DFT results

We ran r²SCAN on cubic CaY2O4 (Fd-3m, #227) and found that its max. polar LO freq. is 588 cm⁻¹. We ran r²SCAN on GaCr3HfSe8 (R3m) (at 600 K) and found that its lattice heat conductivity is 3.1 W/mK, its lattice thermal conductivity κ_l in the absence of isotopic disorder is 3.2 W/mK, its lattice thermal conductivity including grain-boundary scattering (100 nm grains) is 1.8 W/mK, its phononic thermal diffusivity is 1.7 mm²/s, its constant-volume heat capacity is 1.80 MJ/(m³ K) and its heat-capacity-weighted anharmonic phonon linewidth as a percentage of frequency is 1.7.